Calculated properties

Task: estimate the HSE06 hybrid DFT result for a 2D slab of PbSb$_{2}$Te$_{4}$ (space group #166) (1 monolayer).
Answer: computed band gap 1.13 eV

Q: What does DFT (PBE) give for the (010) surface of HfTiSi4 (space group Amm2) (3.6 Å film)?
A: The work function is 4.53 eV.

Experiment gives Nb2O5 (phase not stated) a formation enthalpy of -1901.6 kJ/mol (298 K).
Task: estimate the MACE-MPA-0 (machine-learned potential) result for B-diniobium pentoxide (space group #15).
Answer: formation energy -2.72 eV per atom

In the lab, In2O3 (Ia-3) shows an electron affinity of 4.5 eV.
Q: What does DFT (PBE) give for the (0001) surface plane of corundum-type diindium trioxide (space group #167) (4.8 Å thick layer)?
A: The electron affinity is 4.41 eV.